{"formula": "monoclinic Ga2O3", "case": "bismuth dopant on a gallium site, Ga site surrounded by 6 O atoms averaging 2.00 Å away, m_tot(q = +2) = 0 μB, m_tot(q = +1) = 1 μB", "xc": "DFT (r2SCAN)", "remark": "such values missed their lab check", "emission width at 0 K (electron capture at charge +2) [eV]": 0.55}
{"formula": "w-AlN", "case": "gold dopant on an aluminum site, charge +2, spin 1, about C3v symmetry, nucleus: N with 3 Al at 1.89 to 1.92 Å and 1 Au at 2.09 Å, with the most spin, mean of 3 alike", "xc": "hybrid DFT (HSE06)", "isotropic ¹⁴N hyperfine coupling a [MHz]": 4.78, "axial ¹⁴N hyperfine coupling b (A∥ = a + 2b) [MHz]": 8.90, "quadrupole coupling eQVzz/h of ¹⁴N [MHz]": 5.26, "field-gradient asymmetry η": 0.08, "net spin on the atom (in its Voronoi cell) [electrons]": 0.424, "net s spin on the atom (in its PAW sphere) [electrons]": 0.009}
{"formula": "m-ZrO2", "case": "complex of a titanium dopant on a zirconium site and an oxygen vacancy, charge +1, spin 1/2, on the O site with 3 Zr at a mean 2.09 Å, about C1 symmetry, nucleus: O with 1 Ti at 1.95 Å and 2 Zr at 2.11 to 2.17 Å, 1.95 Å from the atom with the most spin", "xc": "r²SCAN on HSE06 geometries", "remark": "the sign means little, as η is near 1", "quadrupole coupling eQVzz/h of ¹⁷O [MHz]": -1.27}
{"formula": "single adatom of Sn on a one-layer-thick MoSe2 sheet", "case": "no chemical reaction with the support", "xc": "DFT-PBEsol", "remark": "the same calculation in r2SCAN+rVV10 missed its lab check; the program warned about an electronic state", "binding energy against the free atom (positive if bound) [eV]": 1.13}
{"formula": "TaN", "sg": "#189", "case": "interstitial boron, lowest-energy site, kick-out configuration with B on the N site, B coordinated by 1 N, host N displaced from lattice sites, B from B2H6 releasing H2", "xc": "DFT (r2SCAN)", "remark": "not checked against measurements", "solution energy (without zero-point energy) [eV]": 3.51, "solution energy (with zero-point energy) [eV]": 3.20}
{"formula": "gaseous c-C4F7", "case": "name: heptafluorocyclobutyl radical", "xc": "G0W0@ωB97X-D3(BJ)//ωB97X-D3(BJ)", "remark": "not checked against measurements", "binding energy of occupied level 13 (counted from the highest, with levels of like energy grouped) [eV]": 20.0, "binding energy of occupied level 14 (counted from the highest, with levels of like energy grouped) [eV]": 20.8, "binding energy of occupied level 15 (counted from the highest, with levels of like energy grouped) [eV]": 20.9, "binding energy of occupied level 16 (counted from the highest, with levels of like energy grouped) [eV]": 21.5, "binding energy of occupied level 17 (counted from the highest, with levels of like energy grouped) [eV]": 22.1, "binding energy of occupied level 18 (counted from the highest, with levels of like energy grouped) [eV]": 24.0}
{"formula": "Ir(Me-amd)(CO)2 adsorbed on Ir(111) precovered with 7.4 Si per nm²", "case": "1.61 nm² cell, Me-amd: N,N'-dimethylacetamidinate", "xc": "rev-vdW-DF2", "remark": "this method missed its lab check on clean surfaces; the surface itself rearranges", "adsorption energy (negative if bound) [eV]": -3.02}
{"formula": "bixbyite In2O3", "case": "complex of a zirconium dopant on an indium site and an indium vacancy, charge -1, spin 1/2, on the In site with 6 O at a mean 2.18 Å and the In site with 6 O at a mean 2.19 Å, about C1 symmetry, nucleus: In with 6 O at 2.10 to 2.27 Å, 2.22 Å from the atom with the most spin", "xc": "hybrid DFT (HSE06)", "remark": "this charge is never the stable one; the sign means little, as η is near 1", "quadrupole coupling eQVzz/h of ¹¹⁵In [MHz]": 193, "field-gradient asymmetry η": 0.98}
{"formula": "hydrogen-terminated germanium (111) with one hydrogen atom on every surface atom", "case": "gain peak (mostly the antisymmetric deformation of CH3 bonded to N; the higher in wavenumber of 2 such) in the infrared difference spectrum (after less before, reacting groups only, field normal to the surface, 20 cm-1 line width) of the step Ge-H* + Hf(NMe2)4 → Ge-Hf(NMe2)3* + HNMe2, simulation cell of 1.2 nm²", "xc": "r²SCAN+rVV10", "remark": "the product may have lower forms", "harmonic wavenumber [cm-1]": 1509}
{"formula": "wurtzite GaN", "case": "complex of an iron dopant on a gallium site and interstitial nitrogen, charge +1, spin 5/2, about C1 symmetry, nucleus: Ga with 4 N at 1.94 to 1.95 Å, 3.16 Å from the atom with the most spin", "xc": "DD-PBE0 on HSE06 geometries", "remark": "a state with opposed spins is lower; not HSE06's ground state", "quadrupole coupling eQVzz/h of ⁶⁹Ga [MHz]": -5.06, "net spin on the atom (in its Voronoi cell) [electrons]": 0.008}
{"formula": "bare Ni(111)", "case": "ordered monolayer of the phosphonic acid C11H23O3P (R-PO(OH)2 → RPO3H* + ½ H2, R = undec-10-enyl), 3.85 molecules per nm², 1 per cell", "xc": "rev-vdW-DF2", "number of gauche bonds in the tails [per cell]": 0, "mean number of bonds to the surface [per molecule]": 2, "mean bond length from the molecule's O to the surface's Ni [Å]": 1.98}
{"formula": "breaking of the Sc-N bond in a cluster model of ScN, ScCl2(H2O)-NHSc(OH)2(H2O), on reaction with H3PO4 in the aqueous phase", "case": "plus 3 explicit H2O, etchant conc. 1 M, route beginning with attachment of the incoming group to the metal", "xc": "B3LYP-D4/C-PCM", "remark": "this method missed its lab check; rough, as its top isn't a saddle; the metal has fewer neighbors than in many solids, so may react far more easily than its film; the metal may hold too few waters; ωB97M-V's barriers on metals are below measured ones; forms with a further bridge, which can be much lower, were left out", "Gibbs energy rise at 25 °C (between the two points that set ωB97M-V's barrier) [kJ/mol]": 68.3}
{"formula": "gaseous CoCp(CO)(thf)", "case": "name: carbonyl(cyclopentadienyl)(tetrahydrofuran)cobalt", "xc": "G0W0@ωB97X-D3(BJ)//ωB97X-D3(BJ)", "remark": "not checked against measurements; a ground state's spin is unsure", "binding energy of occupied level 13 (counted from the highest, with levels of like energy grouped) [eV]": 10.7, "binding energy of occupied level 14 (counted from the highest, with levels of like energy grouped) [eV]": 12.5, "binding energy of occupied level 15 (counted from the highest, with levels of like energy grouped) [eV]": 12.6, "binding energy of occupied level 16 (counted from the highest, with levels of like energy grouped) [eV]": 12.7, "binding energy of occupied level 17 (counted from the highest, with levels of like energy grouped) [eV]": 13.0, "binding energy of occupied level 18 (counted from the highest, with levels of like energy grouped) [eV]": 13.1}
{"formula": "diamond cubic Si", "sg": "#227", "case": "complex of substitutional germanium and substitutional sulfur, net magnetization 0 μB (q = +2), 1 μB (q = +1)", "xc": "hybrid DFT (HSE06)", "remark": "such values missed their lab check", "relaxation energy (charge +2, from the geometry of charge +1) [eV]": 0.15, "Huang Rhys factor (charge +2, from the geometry of charge +1)": 7.5, "effective phonon energy (charge +2, along the +2/+1 configuration coordinate) [meV]": 20, "relaxation energy (charge +1, from the geometry of charge +2) [eV]": 0.07, "Huang Rhys factor (charge +1, from the geometry of charge +2)": 4.4, "effective phonon energy (charge +1, along the +2/+1 configuration coordinate) [meV]": 16}
{"formula": "hydrolysis of the Si-O bond of a Si(CH2CH2CF3)(CH3)2-OSiH3 model cluster (silylated oxide or low-k film) under acidic attack by H3O⁺ in aqueous solution", "case": "with 3 extra explicit water molecules and 1 M etchant, via an associative route", "xc": "B3LYP-D4/C-PCM", "remark": "this method missed its lab check; probably too high, as the hydronium must stay beside the bond", "Gibbs energy rise at 25 °C (between the two points that set ωB97M-V's barrier) [kJ/mol]": 108.2}
{"formula": "the gas-phase abstraction Cu(Me-amd) + NH2 → Cu(CH3NC(CH2)NCH3) + NH3", "case": "Me-amd: N,N'-dimethylacetamidinate", "xc": "transition-state theory with Eckart tunneling on ωB97M-V//ωB97X-D3(BJ)", "remark": "not checked against measurements; overstated, as the saddle lies below the reactants; the pair may be trapped as a complex", "log10 of the reaction probability per collision (100 °C, high-pressure limit)": -5.3, "log10 of the reaction probability per collision (200 °C, high-pressure limit)": -5.4, "log10 of the reaction probability per collision (300 °C, high-pressure limit)": -5.5, "log10 of the reaction probability per collision (400 °C, high-pressure limit)": -5.5}
{"formula": "polar orthorhombic Hf0.25Zr0.75O2 (space group 29) with cation-site Ga at 6.25% and compensating O vacancies on 1.56% of the O sublattice", "case": "cell and ions relaxed to zero stress, single Zr23Hf7Ga2O63 SQS cell", "xc": "hybrid DFT (HSE06)", "remark": "not checked against measurements", "mean optical permittivity": 4.56}
{"formula": "β-Si3N4", "sg": "P63/m", "case": "Hf on Si's site next to O on N's site, charge 0, spin 1/2, on the N site with 3 Si at a mean 1.73 Å, about Cs symmetry, nucleus: Si with 4 N at 1.66 to 1.76 Å, 3.05 Å from the atom with the most spin, mean of 2 alike", "xc": "hybrid DFT (HSE06)", "remark": "this charge is never the stable one; the isotropic part lacks core polarization", "isotropic ²⁹Si hyperfine coupling a [MHz]": -55.9, "axial ²⁹Si hyperfine coupling b (A∥ = a + 2b) [MHz]": -2.88}
{"formula": "second saddle point on the path by which water cleaves the Ge–O bond of the GeO model compound Ge(OH)-OGeOH in aqueous solution", "case": "3 further explicit waters, in pure water, associative path; at this point: 3 H transfers", "xc": "ωB97M-V/SMD//B3LYP-D4", "Ge-O Wiberg bond order (bond to the leaving group)": 0.61, "intrinsic atomic orbital charge on the central Ge [e]": 0.80, "intrinsic atomic orbital charge on the leaving O [e]": -0.88}
{"formula": "amorphous InGaZnO_x (In/Ga/Zn molar ratio 2/3/1)", "case": "O atom (bonded to 1 In and 2 Ga at 1.86 to 2.27 Å), non-defective cell, melt-quench realization 5", "xc": "HSE06 on r²SCAN geometries", "remark": "such values missed their lab check; a learned potential made the glass", "quadrupole coupling C_Q of ¹⁷O [MHz]": 5.97}
{"formula": "rutile TiO2", "sg": "P42/mnm", "case": "Cu on Ti's site, net spin 3 μB at charge 0 and 2 μB at charge -1", "xc": "DD-r²SCAN", "remark": "the same atoms are lower as another defect; depends on the cell's size; the host also self-traps holes; from an extrapolated curve; such barriers missed their lab check, and real ones can be far lower", "classical capture barrier from the configuration-coordinate curves (hole capture at charge -1) [eV]": 0.11, "Marcus capture barrier (hole capture at charge -1) [eV]": 0.10}
{"formula": "amorphous In-Ga oxide (In:Ga = 2:1)", "case": "Ga atom (bonded to 5 O; 3.32 Å from the defect) at an O vacancy (charge 0; the missing O was bonded to 2 In and 1 Ga; nearest metals Ga at 1.5 Å, In at 1.9 Å, In at 2.4 Å, In at 3.2 Å and Ga at 3.3 Å)", "xc": "DFT (r2SCAN)", "remark": "not checked against measurements; a learned potential made the glass; with the core hole its sign may differ", "initial-state Ga 1s binding-energy shift (relative to its element's mean in the defect-free film) [eV]": 0.13, "initial-state Ga 1s binding-energy shift (relative to the same atom without the defect) [eV]": -0.13}
{"formula": "4H-SiC", "sg": "#186", "case": "platinum dopant on a silicon site, 4H polytype, charge -2, spin 1, on the hexagonal site of Si, about C3v symmetry, nucleus: C with 3 Si at 1.80 to 1.81 Å and 1 Pt at 2.13 Å, 2.13 Å from the atom with the most spin", "xc": "hybrid DFT (HSE06)", "remark": "the ground state is unsure", "principal ¹³C hyperfine value (smallest in size) [MHz]": -4.51, "principal ¹³C hyperfine value (middle in size) [MHz]": -4.51, "principal ¹³C hyperfine value (largest in size) [MHz]": -6.24, "core-polarization part of the isotropic ¹³C hyperfine coupling [MHz]": -0.89}
{"formula": "Zn(C2H5)2(a) → Zn(C2H5)(a) + C2H5(a) on the tungsten (110) surface", "xc": "optB88-vdW//rev-vdW-DF2", "remark": "the same calculation in rev-vdW-DF2 missed its lab check; it probably has a faster way to split", "activation barrier from the adsorbed reactant [eV]": 0.00, "energy of the transition state relative to the gas-phase reactant [eV]": -1.80}
{"formula": "cyclo[C(CH2CH3)(SiI3)CHCHCHCH] adsorbed on Ni/Si-terminated NiSi(010) (axes b < a < c)", "xc": "rev-vdW-DF2", "shortest bond from adsorbate C to surface Si [Å]": 1.93, "shortest bond from adsorbate C to surface Ni [Å]": 2.15, "longest C-C bond length within the adsorbate [Å]": 1.55, "C-Si bond length within the adsorbate [Å]": 2.00, "Si-I bond length within the adsorbate [Å]": 2.48}
{"formula": "polar orthorhombic (Pca21) HfO2 with Si on 3.12% of the cation sites and Ce on 3.12% of the cation sites", "case": "stress-free, one quasi-random Hf30SiCeO64 cell, lowest unconstrained path found for polarization reversal in 32 formula units", "xc": "DFT-PBEsol", "remark": "not checked against measurements; the saddle is unconfirmed", "switching barrier [meV per formula unit]": 28.3}
{"formula": "wurtzite BeO with Zn on 41.7% of the cation sites", "case": "stress-free, one quasi-random Be28Zn20O48 cell, uniform polarization reversal through the layered hexagonal structure", "xc": "r²SCAN+rVV10", "remark": "this method missed its lab check; real films switch at far lower fields", "intrinsic coercive field from the path's steepest slope (forward) [MV/cm]": 36.1, "intrinsic coercive field from the path's steepest slope (backward) [MV/cm]": 35.3}
{"formula": "gaseous BH(NH3)", "case": "name: amminehydridoboron", "xc": "G0W0@ωB97X-D3(BJ)//ωB97X-D3(BJ)", "remark": "not checked against measurements; a ground state's spin is unsure", "binding energy of occupied level 5 (counted from the highest, with levels of like energy grouped) [eV]": 30.5}
{"formula": "atomic Si on the Al-terminated γ-TiAl(110) surface", "case": "indices of the four-atom cell, 1.5 Si atoms/nm², most stable site", "xc": "rev-vdW-DF2", "remark": "this method missed its lab check on pure metals; metastable, as a structure with a displaced host atom lies lower", "adsorption energy (Si taken from solid Si, negative if exothermic) [eV]": 0.09}
{"formula": "molybdenum (110) with 0.5 monolayer of adsorbed oxygen in threefold hollow sites, forming a (2×1) superstructure", "case": "one impact of a neutral 35 eV Ar atom, θi = 0°, aimed at a spot 0.1 Å from the highest-lying Mo atom, trajectory line 1.77 Å from O lying 1.1 Å above the top and 1.78 Å from O lying 1.1 Å above the top, T = 0 K, evaluated at the force maximum on the projectile", "xc": "PBEsol on r²SCAN geometries", "remark": "not checked against measurements; one trajectory, not a mean", "potential energy (relative to the slab at rest and the projectile far away) [eV]": 22.97}
{"formula": "single-layer α-In2Se3-structured In2S2Se with atomic planes S/In/Se/In/S from the bottom up", "case": "energy minimum from a 3 × 1 cell search, on the polar lattice, sym. P1", "xc": "r²SCAN+rVV10", "remark": "not checked against measurements; only roughly relaxed, and may have returned to the polar or another known form", "energy relative to the polar form [meV per 5-atom cell]": -71.00, "magnitude of the electrostatic potential step across it [V]": 0.01, "thickness between its outer atomic planes [Å]": 6.18}
{"formula": "Ta", "sg": "#136", "case": "manganese hopping between interstitial positions", "xc": "DFT (r2SCAN)", "remark": "this method missed its lab check", "energy of the highest saddle above the substitutional guest [eV]": 3.45}